Simulation summary

ZrIrSb in F-43m was studied in LDA, where its lowest optical-branch frequency at the BZ center (negative for an imaginary mode) equals 181.8 cm-1. Within LDA, ZrRhNiGa in F4̄3m, No. 216 is found to have an electronic DOS in a window of about ±0.2 eV centered on the Fermi energy of 0.744 states/eV per atom and an average band velocity magnitude at E_F of 3.465 10⁵ m/s. Sc₄HfTiIr₆ in C2/m, No. 12 (biaxially strained by +1% in the (100) plane, cell otherwise fixed) was studied in PBEsol, where its electronic DOS in a window of about ±0.4 eV centered on the Fermi energy equals 0.494 states/eV per atom, its strain-induced change in total energy equals 4.439 meV/atom and its mean biaxial stress (tension positive) equals 4.319 GPa. Within HSE06, SnZrI₆ in R3̄, No. 148 is found to have a calculated direct band gap of 1.970 eV. Within PET-OMAD-S+D3(BJ) (machine-learned potential), InGa₂P₂As in P1, No. 1 is found to have an incompressibility of 74 GPa. H₂CdO₂ in Cm, No. 8 (+1% isotropic strain within the (001) plane) was studied in evGW@r2SCAN, where its calculated direct band gap equals 4.663 eV. Li₃AgCl₄ in R3m, No. 160 was studied in HSE06, where its calculated bandgap equals 4.22 eV. Within PET-OMat-S (machine-learned potential), SrSc₂TiO₆ in P3̄m1, No. 164 is found to have a G_H of 40.35 GPa, a Hill-averaged Young's modulus of 110.0 GPa, a C11 of 170.9 GPa, a C12 of 100.7 GPa, a C13 of 115.4 GPa and a C33 of 220.1 GPa. Sc₃InGaN₅ in Imm2, No. 44 was studied in SevenNet-0+D3(BJ) (machine-learned potential), where its volume equals 11.1 A^3/atom. Within HSE06, Y₆In₃PN₂ in C2/m, No. 12 is found to have an electronic DOS in a window of about ±0.4 eV centered on the Fermi energy of 0.354 states/eV per atom. Within r2SCAN, KTlGe in P6̄m2, No. 187 is found to have a crystal density of 5.216 g/cc, an average distance from each atom to its closest neighbor of 3.048 angstrom, a cell length a of 4.616 angstrom, a lattice constant c of 5.454 angstrom and an average distance from the Tl site to its 3 nearest neighbors of 2.665 angstrom. Be₂Zn₃CdSe₂Te₄ in C2, No. 5 (-2% [100] uniaxial strain) was studied in r2SCAN, where its strain-induced change in total energy equals 1.590 meV/atom and its uniaxial stress (tension positive) equals -0.977 GPa. wurtzite InP in P63mc (-4.5% biaxial strain in the (10-10) plane) was studied in PBEsol, where its strain-induced change in total energy equals 42.34 meV/atom and its mean biaxial stress (tension positive) equals -5.972 GPa. NaAsF₆ (sodium hexafluoroarsenate(V)) in R3̄, No. 148 was studied in r2SCAN, where its volume equals 13.1 A^3/atom. Ge₃Si₃C₂ in Pmm2, No. 25 was studied in HSE12s, where its lowest optical-branch frequency at the BZ center (negative for an imaginary mode) equals 96.26 cm-1. PbTe (lead(II) telluride) in P2₁/m, No. 11 (under 1.5 GPa pressure) was studied in M06-SX, where its calculated bandgap equals 1.20 eV. As measured, PbTe (phase not stated) at ambient pressure has a band gap of 0.29 eV (300 K, thermal band gap).